Computed values

Task: estimate the r2SCAN result for orthorhombic Mg$_4$Pd$_3$Cu (Pmmm).
Answer: calculated density 6.380 g/cm3 and average nearest-neighbor distance 2.727 Å

Q: What does HSE06 give for monoclinic Cs$_2$Ge$_2$Se$_5$ (P2$_1$/c)?
A: The calculated density is 3.699 g/cm3, the average nearest-neighbor distance is 2.606 Å, the lattice constant a is 10.53 Å, the lattice constant b is 10.84 Å, the c-axis length is 25.41 Å and the angle β between the conventional lattice vectors a and c is 93.87 deg.
Experimentally, Cs2Ge2Se5 (monoclinic) has a density of 4.26 g/cm³ (calculated from X-ray cell).

Task: estimate the r2SCAN result for monoclinic Au$_2$AgCu$_2$Sn$_2$ (C2/m).
Answer: calculated density 11.25 g/cm3, average nearest-neighbor distance 2.632 Å, lattice constant a 10.15 Å, lattice constant b 4.387 Å, c-axis length 5.865 Å and angle β between the conventional lattice vectors a and c 101.7 deg

Q: What does r2SCAN give for tetragonal SrNi$_2$Ga$_2$ (P4/nmm)?
A: The calculated density is 6.495 g/cm3, the average nearest-neighbor distance is 2.585 Å, the lattice constant a is 4.244 Å, the c-axis length is 9.779 Å and the minimum Ni–neighbor distance d$_{min}$ is 2.406 Å.

Task: estimate the PBEsol result for hexagonal Zr$_2$FeZn$_3$ (P6$_3$/mmc).
Answer: calculated density 7.815 g/cm3, average nearest-neighbor distance 2.653 Å, lattice constant a 5.041 Å, c-axis length 8.389 Å and average distance from the Zn site to its 12 nearest neighbors 2.759 Å

Q: What does r2SCAN give for trigonal PbMn$_2$F$_6$ (P$\bar{3}$1m)?
A: The calculated density is 5.148 g/cm3, the average nearest-neighbor distance is 2.155 Å, the lattice constant a is 5.574 Å, the c-axis length is 5.166 Å and the average distance from the Mn site to its 6 nearest neighbors is 2.114 Å.

Task: estimate the r2SCAN result for orthorhombic WN (Pnma).
Answer: calculated density 16.06 g/cm3, average nearest-neighbor distance 2.176 Å, lattice constant a 5.732 Å, lattice constant b 2.853 Å, c-axis length 5.003 Å and average distance from the W site to its 6 nearest neighbors 2.197 Å
Measurements on WN (phase not stated) find a density of 15.94 g/cm³.

Q: What does PBEsol give for orthorhombic Tl$_2$Pd$_3$Se$_4$ (Fmmm)?
A: The calculated density is 8.371 g/cm3, the average nearest-neighbor distance is 2.629 Å, the lattice constant a is 6.126 Å, the lattice constant b is 11.29 Å and the average distance from the Pd site to its 4 nearest neighbors is 2.461 Å.

Task: estimate the r2SCAN result for monoclinic WRu$_2$Al$_8$ (C2/m).
Answer: calculated density 6.318 g/cm3, average nearest-neighbor distance 2.577 Å, lattice constant a 8.832 Å, lattice constant b 3.852 Å, c-axis length 9.454 Å and angle β between the conventional lattice vectors a and c 100.4 deg

Task: estimate the r2SCAN result for orthorhombic SrMgSn$_2$Se$_4$ (Imma) (ordering with Imma symmetry, 46% of pairs unlike).
Answer: calculated density 5.117 g/cm3, average nearest-neighbor distance 2.936 Å, lattice constant a 8.483 Å, lattice constant b 8.490 Å and c-axis length 11.99 Å

Task: estimate the PBEsol result for rhombohedral Ag$_4$Sn (R$\bar{3}$m).
Answer: calculated density 9.963 g/cm3, average nearest-neighbor distance 2.871 Å, lattice constant a 3.001 Å, c-axis length 35.28 Å and average first-shell bond length around the Ag site 2.928 Å
Measurements on Ag4Sn (Mg type (hP2), P63/mmc) find a density of 10 g/cm³.

Q: What does PBEsol give for orthorhombic Mg$_2$MoS$_5$ (Cmcm) (at p = 15 GPa)?
A: The calculated density is 4.030 g/cm3, the average nearest-neighbor distance is 2.316 Å and the average first-shell bond length around the S site is 2.406 Å.

Q: What does PBEsol give for tetragonal TiPt$_3$Zn$_2$ (P4/mmm)?
A: The calculated density is 14.76 g/cm3, the average nearest-neighbor distance is 2.673 Å, the lattice constant a is 2.828 Å, the c-axis length is 10.75 Å and the average distance from the Ti site to its 12 nearest neighbors is 2.755 Å.

Q: What does r2SCAN+rVV10 give for orthorhombic NTe (Cmcm) (P21/c symmetry prior to optimization)?
A: The calculated density is 6.345 g/cm3, the lattice constant a is 3.289 Å and the lattice constant b is 10.69 Å.

Q: What does r2SCAN give for ZrRhAu (I4mm)?
A: The calculated density is 12.29 g/cm3, the average nearest-neighbor distance is 2.793 Å, the lattice constant a is 3.446 Å, the c-axis length is 8.897 Å and the average distance from the Zr site to its 14 nearest neighbors is 3.031 Å.

Q: What does PBEsol give for tetragonal La$_2$Au$_4$AgSn$_3$ (P$\bar{4}$m2)?
A: The calculated density is 10.97 g/cm3, the average nearest-neighbor distance is 2.818 Å, the lattice constant a is 4.536 Å, the c-axis length is 11.25 Å and the average distance from the La site to its 16 nearest neighbors is 3.537 Å.